Computed values

ordered Ga₀.₅Al₀.₅P₀.₂₅Sb₀.₇₅ (Cm) by r2SCAN → electron effective mass 0.13 m_e
ScSe₂ (P1̄), atomically thin sheet, 1-layer by r2SCAN → electron effective mass 0.91 m_e
RbAgH₂Br₄ (I222) by HSE06 → electron effective mass 0.38 m_e
ordered Zn₀.₇₅Cd₀.₂₅O₂ (R3̄) by HSE06 (remark: doubtful) → electron effective mass 1.56 m_e
ZrS₂Br₂ (C2/m) by r2SCAN+D3(BJ)-ATM → electron effective mass 2.79 m_e
Fr₂SbAs₂ (C2/m) by PBEsol → electron effective mass 0.42 m_e
Cs₂ZnSnTe₄ (I4̄2m) by r2SCAN → electron effective mass 0.44 m_e
RbLi₂F₃ (I4/mmm) by PBEsol → electron effective mass 0.56 m_e
Cs5CuSb2 (R-3m) by PBEsol → electron effective mass 0.20 m_e
Na₂Li₂SrP₂ (R3̄m) by r2SCAN+D3(BJ)-ATM → electron effective mass 0.42 m_e
CdPb₃SSeTe₂ (Fmmm) by MVS → electron effective mass 0.24 m_e
Ba₅SrSO₅ (Cm) by r2SCAN+D3(BJ)-ATM → electron effective mass 0.54 m_e